Simulation summary

barium aluminum nitride Ba3Al3N5 in P-1, temperature: 300 / Boltzmann equation in PBEsol / PBEsol-BTE ⟨κ_lat⟩ at room temperature 3.72 W m-1 K-1 / lattice thermal conductivity along the least conductive direction at room temperature (BTE, PBEsol) 3.27 W m-1 K-1 / ratio of κ_ph in the most conductive direction to that in the least conductive (300 K, Boltzmann equation, PBEsol) 1.31 / mean frequency-normalised phonon broadening at room temperature from Boltzmann transport with the PBEsol functional 1.50 % / ratio of off-diagonal to total phonon thermal conductivity at room temperature in a PBEsol BTE calculation 9.00 %
Ba2ZnS3 in Pnma, temperature: 300 / Boltzmann equation in PBEsol / PBEsol-BTE ⟨κ_lat⟩ at room temperature 1.94 W m-1 K-1 / lattice thermal conductivity along the least conductive direction at room temperature (BTE, PBEsol) 1.62 W m-1 K-1 / ratio of κ_ph in the most conductive direction to that in the least conductive (300 K, Boltzmann equation, PBEsol) 1.42 / mean frequency-normalised phonon broadening at room temperature from Boltzmann transport with the PBEsol functional 2.19 % / ratio of off-diagonal to total phonon thermal conductivity at room temperature in a PBEsol BTE calculation 7.81 %
Zn2AsI in I-42d, temperature: 300 / Boltzmann equation in PBEsol / PBEsol-BTE ⟨κ_lat⟩ at room temperature 1.42 W m-1 K-1 / lattice thermal conductivity along the least conductive direction at room temperature (BTE, PBEsol) 1.37 W m-1 K-1 / ratio of κ_ph in the most conductive direction to that in the least conductive (300 K, Boltzmann equation, PBEsol) 1.11 / mean frequency-normalised phonon broadening at room temperature from Boltzmann transport with the PBEsol functional 4.60 % / ratio of off-diagonal to total phonon thermal conductivity at room temperature in a PBEsol BTE calculation 10.54 %
ruthenium silicide Ru2Si3 in Pbcn, temperature: 300 / Boltzmann equation in PBEsol / PBEsol-BTE ⟨κ_lat⟩ at room temperature 3.38 W m-1 K-1 / lattice thermal conductivity along the least conductive direction at room temperature (BTE, PBEsol) 2.80 W m-1 K-1 / ratio of κ_ph in the most conductive direction to that in the least conductive (300 K, Boltzmann equation, PBEsol) 1.51 / mean frequency-normalised phonon broadening at room temperature from Boltzmann transport with the PBEsol functional 2.36 % / ratio of off-diagonal to total phonon thermal conductivity at room temperature in a PBEsol BTE calculation 17.33 % [lab value: thermal conductivity = 2 W/(m K) (300 K)]